{"compound": "Pb6S5Se", "space_group": "P-3m1, No. 164", "system": "(10-10) surface plane, 10.9 Å thick film", "method": "DFT (PBEsol)", "valence band maximum below the vacuum level [eV]": 4.8}
{"compound": "MoPBr", "space_group": "R3m, No. 160", "system": "2D sheet, 1-layer-thick film", "method": "PET-MAD-S 1.6 (machine-learned potential)", "remark": "doubtful: it includes the strain energy of another functional's geometry", "formation enthalpy [eV/atom]": -0.3}
{"compound": "PtCoSi2", "space_group": "P2_1, No. 4", "system": "(001) surface plane, 9.4 Å thick film", "method": "DFT (PBEsol)", "surface energy γ [J/m²]": 1.4}
{"compound": "NiPdGe", "space_group": "P4/nmm, No. 129", "system": "(100) surface plane, 3.6 Å thick film", "method": "DFT (PBE)", "surface energy γ [J/m²]": 1.4}
{"compound": "monoclinic NbYO4", "method": "DFT (PBEsol)", "relative permittivity ε_r (electronic contribution, averaged over directions)": 4.923, "polarization-averaged long-wavelength refractive index": 2.219}
{"compound": "ordered Hf0.2Ti0.8N", "space_group": "R-3m, No. 166", "method": "r2SCAN meta-GGA", "a-axis length [Å]": 3.045, "lattice parameter c [Å]": 37.08}
{"compound": "SnTiSe4", "space_group": "Pmn2_1, No. 31", "system": "2D sheet, thickness of 4 layers", "method": "r2SCAN meta-GGA", "vacuum work function [eV]": 6.0}
{"compound": "ZnIr2Si2", "space_group": "P-3m1, No. 164", "system": "(0001) surface plane, 5.5 Å thick film", "method": "DFT (PBE)", "average nearest-neighbour interatomic distance [Å]": 2.425, "slab thickness d between the centres of the outermost atoms [Å]": 3.331, "minimum interatomic distance [Å]": 2.401}
{"compound": "fluorite-type CoSi2", "space_group": "Fm-3m, No. 225", "system": "(111) surface plane, 18.6 Å thick film", "method": "WC", "remark": "doubtful: it includes the strain energy of another functional's geometry", "surface energy γ [J/m²]": 1.7}
{"compound": "Cu2LaSi2", "space_group": "I4/mmm, No. 139", "system": "(100) surface plane, 4.1 Å thick film", "method": "r2SCAN meta-GGA", "vacuum work function [eV]": 3.7}
{"compound": "CaCdPb", "space_group": "P-62m", "system": "(10-10) surface, 6.7 Å film", "method": "DFT (PBE)", "remark": "doubtful: it includes the strain energy of another functional's geometry", "surface energy γ [J/m²]": 0.8}
{"compound": "Hg5ZnSe3Te3", "space_group": "Cm", "method": "r²SCAN+rVV10", "calculated E_gap [eV]": 0.0}